We ran HSE on an O vacancy with added H near the interface of amorphous ZrO2 on amorphous Al2O3 (0.9 Å into the amorphous Al2O3 from interface 1) (remark: one site in one model; the glass itself may hold the carrier; a nearby site is lower; a lower state of another sort isn't counted; this method missed its lab check) and found that its transition level above valence band of amorphous ZrO2 (+1/0) is 4.66 eV.